[r2SCAN+rVV10] ZrO₂:Ga (Pca2₁, 6.25% cation-site substitution, 1.56% of O sites vacant for charge balance), uniform cation-plane-crossing switching path through Pbcm (oxygen crosses), (001) film, ε_biax = 0%, one quasirandom Zr₃₀Ga₂O₆₃ cell: volume per cation at the transition state = 33.01 Å³, computed band gap (at the transition state) = 3.81 eV
[r2SCAN+rVV10] (10-10)-oriented GaN with an otherwise clean surface and −1.5% in-plane biaxial strain, reaction H* + H* → H2(g) (recombinative desorption) at two bonded surface atoms (Ga-H and N-H), surface cell area 1.28 nm² (remark: not checked against measurements): energy change of reaction, final state = separated products = 1.98 eV, ΔE_rxn (adsorbed products, before desorption) = 1.80 eV, desorption energy of the gas-phase product = 0.18 eV
[RPBE//rev-vdW-DF2] the reaction Co(CO)3(NO)* → Co(CO)3* + NO* on Al/Co-terminated CoAl(110) precovered with 4.4 CH3 per nm², 0.91 nm² cell (remark: the layer rearranges into a higher form than its reference, and a lower one may exist; the barrier may be too high, as the path starts above the reactants' lowest state; the saddle has no imaginary mode on a rigid slab): activation energy (Ea) relative to the adsorbed reactant state = 0.62 eV
[r2SCAN+rVV10] H/W(100) (single adatom) (remark: this method missed its lab check on barriers; the slab's magnetism may be an artefact): activation energy for adatom hopping along the easiest direction = 0.425 eV
[PBE0-D3(BJ) on r2SCAN+rVV10 geometries] amorphous GeS2, reaction Ge-S + H2 → Ge-H + H-S of one molecule with one Ge-S bond, at one 2.25 Å bond picked for a low transition state, with the attacked Ge bonded to 4 S, and the leaving S to 2 Ge at an angle of 104° to the bond (remark: a learned potential made the glass): computed electronic gap of the cell at k = 0 before the gas molecule enters = 2.79 eV, computed Eg (supercell, Γ, product state) = 2.89 eV
[RPBE on r2SCAN geometries] IrO₂ in P4₂/mnm, Cr diffusion by exchange with a vacancy, substituting for Ir, as a complex with a vacant Ir site (remark: the same calculation in r2SCAN missed its lab check): extrinsic diffusion activation energy (fixed vacancy concentration) = 3.90 eV
[ωB97M-V/C-PCM//B3LYP-D4] the aqueous cleavage of the Ge-H bond of GeH(SiH3)2-H (a cluster model of SiGe) by F⁻ with NH4⁺, 3 further explicit waters, etchant at 1 mol/L, its parts already together, direct path with no adduct (remark: this method missed its lab check; ωB97M-V's barriers for Ge and SiGe are far above those from measured etch rates): largest free energy barrier at 25 °C measured from the reactants or any preceding minimum = 150.7 kJ/mol, lg(k/s⁻¹) per bond from Eyring theory at 25 °C and c(preassociated etchant) = 1 mol/L = -13.6
[binary-encounter-Bethe (BEB) theory on G0W0 levels//ωB97X-D3(BJ)] gaseous SnF4(py), name: tetrafluoro(pyridine)tin (remark: not checked against measurements): kiz (Maxwellian, Te = 2 eV) = 1.6e-16 m³/s, kiz (Maxwellian, Te = 3 eV) = 1.8e-15 m³/s, kiz (Maxwellian, Te = 5 eV) = 1.6e-14 m³/s, kiz (Maxwellian, Te = 10 eV) = 1e-13 m³/s